Simulation summary

LDA gives Ni2Ge (nickel germanide) (Pnma) a density of 9.48 g/cm³ and a states at Fermi level of 0.52 per eV per atom.
r²SCAN+rVV10 gives La3CuSiS7 (P6_3) a density of 4.54 g/cm³, an energy above competing phases of -54 meV/atom and a cohesive energy of 5.52 eV/atom.
r²SCAN+rVV10 predicts that Cu2ZnGeTe2Se2 (C2) has a density of 5.85 g/cm³, an energy above competing phases of 36 meV/atom and a cohesive energy of 3.34 eV/atom.
Experiment gives Ga2GeO5 (Pnnm) a density of 4.98 g/cm³. r²SCAN+rVV10 gives Ga2GeO5 (Pnnm) a density of 4.98 g/cm³, an energy above competing phases of 37 meV/atom and a cohesive energy of 5.06 eV/atom.
r2SCAN gives Sr2Pt7AlP3 (strontium platinum aluminum phosphide) (I-4m2) a density of 12.22 g/cm³, an energy above competing phases of 7 meV/atom, a cohesive energy of 5.36 eV/atom and a states at Fermi level of 0.33 per eV per atom.
r²SCAN+U+rVV10 gives MgCrTi(PO4)3 (R3c) a density of 3.19 g/cm³ and an energy above competing phases of 8 meV/atom.
r2SCAN predicts that Cu2MgSiSeS3 (Cm) has a density of 3.81 g/cm³, an energy above competing phases of 14 meV/atom and a cohesive energy of 3.98 eV/atom.
Measurements on Tl2S5 (P212121) find a density of 5.19 g/cm³ (orthorhombic). r²SCAN+rVV10 gives Tl2S5 (thallium sulfide) (P2_12_12_1) a density of 5.25 g/cm³, an energy above competing phases of -14 meV/atom and a cohesive energy of 3.05 eV/atom.
Experiment gives Pb3O4 (P42/mbc) a density of 8.92 g/cm³ (tetragonal, 298 K) and a cohesive energy of 3.3927 eV per atom (tetragonal, 0 K). r²SCAN+rVV10 gives Pb3O4 (P42/mbc) a density of 8.88 g/cm³, an energy above competing phases of -12 meV/atom and a cohesive energy of 4.16 eV/atom.
r²SCAN+rVV10 gives BiIn3S6 (bismuth indium sulfide) (P2_1/m) a density of 5.36 g/cm³, an energy above competing phases of 25 meV/atom and a cohesive energy of 3.55 eV/atom.
r2SCAN gives LaRh5Si2 (lanthanum rhodium silicide) (Immm) a density of 9.16 g/cm³, an energy above competing phases of 18 meV/atom, a cohesive energy of 5.89 eV/atom and a states at Fermi level of 0.49 per eV per atom.
r2SCAN predicts that intermetallic Gd2MgIr2 (Immm) has a density of 11.33 g/cm³, an energy above competing phases of -22 meV/atom, a cohesive energy of 5.54 eV/atom and a states at Fermi level of 0.50 per eV per atom.
r2SCAN gives BaTi(PO4)2 (C2/m) a density of 3.74 g/cm³, an energy above competing phases of -33 meV/atom and a cohesive energy of 5.99 eV/atom.
r²SCAN+rVV10 predicts that BaCaTi2O6 (barium calcium titanium oxide) (Amm2) has a density of 4.93 g/cm³, an energy above competing phases of 37 meV/atom and a cohesive energy of 6.60 eV/atom.
r2SCAN predicts that Ca3Pd4Ge4 (calcium palladium germanide) (Immm) has a density of 6.65 g/cm³, an energy above competing phases of 59 meV/atom, a cohesive energy of 4.21 eV/atom and a states at Fermi level of 0.45 per eV per atom.
r2SCAN gives intermetallic Mn15Ni16Pd (Fm-3m) a density of 7.82 g/cm³, an energy above competing phases of 17 meV/atom, a cohesive energy of 4.25 eV/atom and a states at Fermi level of 0.34 per eV per atom.
r2SCAN gives intermetallic ScHf (Pmma) a density of 8.01 g/cm³, an energy above competing phases of 49 meV/atom, a cohesive energy of 5.15 eV/atom and a states at Fermi level of 1.28 per eV per atom.
r²SCAN+rVV10 gives Sc5SbAs2 (Pnma) a density of 4.91 g/cm³, an energy above competing phases of 100 meV/atom, a cohesive energy of 4.84 eV/atom and a states at Fermi level of 0.56 per eV per atom.
r2SCAN predicts that Ra16Ga16O39(O2) (P1) (without spin polarization) has a density of 7.28 g/cm³ and a cohesive energy of 4.94 eV/atom.
Measurements on LuGaO3 (phase not stated) find a density of 8.8 g/cm³. r2SCAN gives LuGaO3 (lutetium gallium oxide) (P6_3cm) a density of 8.17 g/cm³, an energy above competing phases of 14 meV/atom and a cohesive energy of 6.08 eV/atom.
r²SCAN+rVV10 predicts that CuGa3As2Te2 (P-4m2) has a density of 5.70 g/cm³, an energy above competing phases of 16 meV/atom and a cohesive energy of 3.40 eV/atom.
When Ca5In2Sb6 (Pbam) is measured, the density is 4.9 g/cm³ (theoretical density from unit cell). r²SCAN+rVV10 gives Ca5In2Sb6 (calcium indium antimonide) (Pbam) a density of 4.91 g/cm³, an energy above competing phases of -22 meV/atom and a cohesive energy of 3.48 eV/atom.
r²SCAN+rVV10 predicts that ordered Ga0.25Al0.75Sb (I-42m) has a density of 4.56 g/cm³, an energy above competing phases of 2 meV/atom and a cohesive energy of 3.41 eV/atom.
r²SCAN+rVV10 gives Sn4SCl6 (Cm) a density of 4.14 g/cm³, an energy above competing phases of 32 meV/atom and a cohesive energy of 3.32 eV/atom.
r2SCAN gives FeIrO4 (iron iridium oxide) (Cmmm) a density of 8.24 g/cm³, an energy above competing phases of 1 meV/atom and a cohesive energy of 5.05 eV/atom.
r2SCAN predicts that ordered Sc0.25Al0.75N (Cm) has a density of 3.33 g/cm³, an energy above competing phases of 157 meV/atom and a cohesive energy of 5.86 eV/atom.
r2SCAN gives KBaRhH6 (potassium barium rhodium hydride) (F-43m) a density of 3.69 g/cm³, an energy above competing phases of -49 meV/atom and a cohesive energy of 3.07 eV/atom.
r2SCAN predicts that Dy2CuGe4O12 (P-1) has a density of 5.78 g/cm³ and an energy above competing phases of 24 meV/atom.
r²SCAN+rVV10 predicts that RbYS2 (rubidium yttrium sulfide) (R-3m) has a density of 3.67 g/cm³, an energy above competing phases of -205 meV/atom and a cohesive energy of 5.01 eV/atom.
r2SCAN predicts that K2TiS3 (potassium titanium sulfide) (C2/c) has a density of 2.32 g/cm³, an energy above competing phases of -34 meV/atom and a cohesive energy of 4.13 eV/atom.
r2SCAN predicts that LuMn2Si2 (I4/mmm) has a density of 7.44 g/cm³, an energy above competing phases of -49 meV/atom, a cohesive energy of 4.63 eV/atom and a states at Fermi level of 0.37 per eV per atom.
PBEsol gives Fe8Al2Si (iron aluminum silicide) (C2/m) a density of 7.31 g/cm³, an energy above competing phases of 48 meV/atom and a states at Fermi level of 0.71 per eV per atom.